DFT results

* CH3CH2I* → C2H5* + I* on Mo(110) precovered with 2.9 (CH3)3CN/nm², surface cell area 1.75 nm²: r2SCAN+rVV10//rev-vdW-DF2 (remark: the same calculation in rev-vdW-DF2 missed its lab check on clean surfaces' barriers; the clean surface's cell may differ in width) change in apparent activation energy relative to the clean surface, both measured from the gas phase 0.45 eV
* reaction Ru(dmpd)2* + O* → Ru(CH3C(CH)CHC(CH2)CH3)(dmpd)* + OH* on Ru(0001) precovered with 7.5 O per nm², 1.59 nm² cell, dmpd: 2,4-dimethylpentadienyl: r2SCAN+rVV10//rev-vdW-DF2 (remark: the same calculation in rev-vdW-DF2 missed its lab check on clean surfaces' barriers; the clean surface's cell may differ in width) change in apparent activation energy relative to the clean surface, both measured from the gas phase 0.63 eV
* dissociation of adsorbed CF3CHO into adsorbed CF3CO and H on N-precovered Ir(111) (3.9 N atoms per nm²), surface cell area 1.03 nm²: optB88-vdW//rev-vdW-DF2 (remark: the same calculation in rev-vdW-DF2 missed its lab check on clean surfaces' barriers; the clean surface's value is doubtful) change in apparent activation energy relative to the clean surface, both measured from the gas phase 0.35 eV